Computed values

When Ga on Al's site next to a vacancy of N in wurtzite AlN (P63mc) (net spin 0 μB at charge +3 and 1 μB at charge +2) is calculated with HSE06 (remark: such values missed their lab check), the 0 K emission peak width (FWHM) for capture of a CBM electron by the +3 charge state is 0.54 eV. We ran HISS on the v(O)–N(O) pair in monoclinic Ga2O3 (O sites: CN = 3 to Ga, d_avg = 1.91 Å, and CN = 4 to Ga, d_avg = 2.01 Å, M = 1 μB (q = 0), 0 μB (q = -1), metastable at q = -1) (remark: one charge is never the lowest (negative U); the host also self-traps holes; such values missed their lab check) and found that its free-to-bound emission linewidth at 0 K (hole capture in charge state -1) is 0.54 eV. When the Ga(i)–P(N) pair in GaN (net magnetization 0 μB (q = +3), 1 μB (q = +2), metastable geometry for q = +3) is calculated with DD-r2SCAN (remark: one charge is never the lowest (negative U); such values missed their lab check), the 0 K emission peak width (FWHM) for capture of a CBM electron by the +3 charge state is 0.33 eV and the free-to-bound emission linewidth at 0 K (hole capture in charge state +2) is 0.36 eV. When Pd on Ga's site in CuAu-I ordered InGaAs2 (P-4m2) (net spin 1 μB at charge 0 and 0 μB at charge -1) is calculated with HISS (remark: such values missed their lab check), the 0 K emission peak width (FWHM) for capture of a CBM electron by the 0 charge state is 0.09 eV and the free-to-bound emission linewidth at 0 K (hole capture in charge state -1) is 0.10 eV. When the Tc(Mg) defect in MgO (total spin moment of 3 μB in the +2 charge state and 2 μB in the +1 charge state) is calculated with r2SCAN (remark: such values missed their lab check), the 0 K emission peak width (FWHM) for capture of a CBM electron by the +2 charge state is 0.70 eV and the free-to-bound emission linewidth at 0 K (hole capture in charge state +1) is 0.70 eV. We ran HSE06 on Si on Hf's site next to a vacancy of O in HfZrO4 (Pc) (on the O site with 2 Hf + 1 Zr neighbours at a mean 2.11 Å, net spin 1 μB at charge +1 and 0 μB at charge 0, in a metastable form at charge +1) (remark: it has rearranged away from the named sites; one charge is never the lowest (negative U); the host also self-traps holes; such values missed their lab check) and found that its free-to-bound emission linewidth at 0 K (hole capture in charge state 0) is 0.55 eV. We ran HSE06 on the Cd(Si) defect in Si (total spin moment of 3 μB in the +1 charge state and 2 μB in the 0 charge state) (remark: the spin is unsure; such values missed their lab check) and found that its 0 K emission peak width (FWHM) for capture of a CBM electron by the +1 charge state is 0.11 eV. When the Mg(Cu) defect in cuprite (Cu2O) (net magnetization 1 μB (q = 0), 0 μB (q = -1), metastable geometry for q = 0) is calculated with HSE06 (remark: such values missed their lab check), the free-to-bound emission linewidth at 0 K (hole capture in charge state -1) is 0.15 eV. When the O(C) defect in 3C-SiC (total spin moment of 0 μB in the +2 charge state and 1 μB in the +1 charge state) is calculated with HSE06 (remark: such values missed their lab check), the free-to-bound emission linewidth at 0 K (hole capture in charge state +1) is 0.27 eV. When Al on Ga's site next to a vacancy of Ga in InGaZnO4 (P2/m) (with its cations ordered, net spin 1 μB at charge 0 and 0 μB at charge -1) is calculated with DD-r2SCAN (remark: one charge is never the lowest (negative U); such values missed their lab check), the free-to-bound emission linewidth at 0 K (hole capture in charge state -1) is 0.47 eV. When the C(O) defect in HfO2 (Pca21, #29) (O site in a shell of 4 Hf, mean radius 2.18 Å, charge states +4 and +3 with net moments of 0 μB and 1 μB respectively, the +3 state being metastable) is calculated with DD-r2SCAN (remark: it has rearranged away from the named sites; such values missed their lab check), the 0 K emission peak width (FWHM) for capture of a CBM electron by the +4 charge state is 0.42 eV and the free-to-bound emission linewidth at 0 K (hole capture in charge state +3) is 0.48 eV. We ran HSE06 on the Os(Ti) defect in rutile TiO2 (P42/mnm, #136) (total spin moment of 2 μB in the 0 charge state and 1 μB in the -1 charge state) (remark: depends on the cell's size; the host also self-traps holes; such values missed their lab check) and found that its free-to-bound emission linewidth at 0 K (hole capture in charge state -1) is 0.44 eV. We ran DD-r2SCAN on As on O's site in α-Al2O3 (R-3c) (net spin 1 μB at charge 0 and 0 μB at charge -1) (remark: such values missed their lab check) and found that its 0 K emission peak width (FWHM) for capture of a CBM electron by the 0 charge state is 0.73 eV and its free-to-bound emission linewidth at 0 K (hole capture in charge state -1) is 0.72 eV. When the B(i) defect in cubic diamond (C) (net magnetization 0 μB (q = +1), 1 μB (q = 0), metastable geometry for q = +1) is calculated with DD-r2SCAN (remark: such values missed their lab check), the 0 K emission peak width (FWHM) for capture of a CBM electron by the +1 charge state is 0.25 eV and the free-to-bound emission linewidth at 0 K (hole capture in charge state 0) is 0.25 eV. We ran HSE06 on P on Si's site next to interstitial O in beta-Si3N4 (P63/m) (net spin 1 μB at charge 0 and 0 μB at charge -1) (remark: it has rearranged away from the named sites; such values missed their lab check) and found that its 0 K emission peak width (FWHM) for capture of a CBM electron by the 0 charge state is 0.67 eV. We ran r2SCAN on a vanadium substitutional on Y in C-type Y2O3 (yttrium site having 6 oxygen neighbours, mean distance 2.28 Å, excess of spin-up over spin-down worth 2 μB at charge 0 and 3 μB at charge -1) (remark: the host also self-traps holes; such values missed their lab check) and found that its free-to-bound emission linewidth at 0 K (hole capture in charge state -1) is 0.58 eV. When Rh on Ga's site in zinc-blende GaAs (F-43m) (net spin 1 μB at charge +1 and 2 μB at charge 0) is calculated with r2SCAN (remark: the spin is unsure; such values missed their lab check), the 0 K emission peak width (FWHM) for capture of a CBM electron by the +1 charge state is 0.10 eV and the free-to-bound emission linewidth at 0 K (hole capture in charge state 0) is 0.09 eV. When the C(N) defect in h-BN (P63/mmc, #194) (total spin moment of 0 μB in the +1 charge state and 1 μB in the 0 charge state) is calculated with HISS (remark: such values missed their lab check), the 0 K emission peak width (FWHM) for capture of a CBM electron by the +1 charge state is 0.45 eV. We ran HISS on the Sb(Hf) defect in hafnon (HfSiO4) (total spin moment of 0 μB in the +1 charge state and 1 μB in the 0 charge state) (remark: one charge is never the lowest (negative U); such values missed their lab check) and found that its 0 K emission peak width (FWHM) for capture of a CBM electron by the +1 charge state is 0.75 eV and its free-to-bound emission linewidth at 0 K (hole capture in charge state 0) is 0.67 eV. We ran HISS on Cl on P's site in zinc-blende GaP (F-43m) (net spin 0 μB at charge +2 and 1 μB at charge +1) (remark: one charge is never the lowest (negative U); such values missed their lab check) and found that its 0 K emission peak width (FWHM) for capture of a CBM electron by the +2 charge state is 0.10 eV and its free-to-bound emission linewidth at 0 K (hole capture in charge state +1) is 0.11 eV. We ran r2SCAN on the Ag(Si) defect in zincblende Si0.5Ge0.5 (F-43m, #216) (chemically ordered alloy, total spin moment of 2 μ_B in the -1 charge state and 1 μ_B in the -2 charge state) (remark: the spin is unsure; such values missed their lab check) and found that its free-to-bound emission linewidth at 0 K (hole capture in charge state -2) is 0.06 eV. When the Sb(La) defect in A-La2O3 (net magnetization 1 μB (q = -1), 0 μB (q = -2), metastable geometry for q = -1) is calculated with HSE06 (remark: one charge is never the lowest (negative U); the host also self-traps holes; such values missed their lab check), the free-to-bound emission linewidth at 0 K (hole capture in charge state -2) is 0.42 eV. When Pt on Zn's site in wurtzite ZnO (P63mc) (net spin 0 μB at charge 0 and 1 μB at charge -1, in a metastable form at charge 0) is calculated with HISS (remark: such values missed their lab check), the free-to-bound emission linewidth at 0 K (hole capture in charge state -1) is 0.41 eV. We ran r2SCAN on the Pb(Zn) defect in zincblende ZnS (F-43m, #216) (total spin moment of 0 μB in the +2 charge state and 1 μB in the +1 charge state) (remark: such values missed their lab check) and found that its 0 K emission peak width (FWHM) for capture of a CBM electron by the +2 charge state is 0.32 eV.